First-principles data

Y2B2O4SeS [Cm, No. 8]
functional: GW (G0W0@r2SCAN)
calculated electronic band gap: 4.5 eV

TiSnTaS6 [P3m1]
functional: HSE06+D3(BJ)
calculated electronic band gap: 0.0 eV

CdAg2GeSe4 [I-4, No. 82]
functional: DFT-HSE06
calculated electronic band gap: 1.1 eV

Ti2HfO6 [Cm, No. 8]
functional: DFT (LDA)
calculated electronic band gap: 2.3 eV

AcNaSeTe [R3m, No. 160]
functional: DFT (LDA)
calculated electronic band gap: 1.9 eV

1T-NbSe2 [P-3m1], +1.5% uniaxial strain along [1-100], other dimensions held
functional: GFN1-xTB (tight binding)
calculated electronic band gap: 0.0 eV
experiment: unstrained NbSe2 (trigonal prismatic polymorph): band gap = 0 eV (a metal, no gap)

Mg3Cd2Se5 [I-4m2], on the lattice of Mg3Hg2Se5
functional: PBEsol+D3
calculated electronic band gap: 1.7 eV

Sn2SeS3 [R-3m, No. 166]
functional: DD-r2SCANH
calculated electronic band gap: 1.9 eV

LiScAuGa [F-43m]
functional: DFT-HSE06
calculated electronic band gap: 0.6 eV

Rb2MgICl3 [Immm]
functional: DFT-PBEsol
calculated electronic band gap: 3.9 eV

Al2InLaN4 [I-4, No. 82]
functional: DD-r2SCANH
calculated electronic band gap: 2.3 eV

InTlNa2I4 [P2/m, No. 10]
functional: mTASK
calculated electronic band gap: 4.2 eV